Calculated properties

Cl substituting for Si at the coincidence interface of Si-terminated NiSi2(111) with O-terminated α-quartz SiO2(0001), one solute atom per 0.88 nm², matched at 7:4 surface cells, rotated by 19.1°, SiO2 strained by 2.4% and 2.4%
functional: r2SCAN
remark: not checked against measurements; an idealized interface, with no sites tried inside the SiO2; the partner has distorted; the conductor would break within itself first; the bare oxygen-rich face may have a lower form
fracture-surface segregation energy of a substitutional solute relative to bulk NiSi₂, solute on the NiSi₂ side (negative if bound): -4.99 eV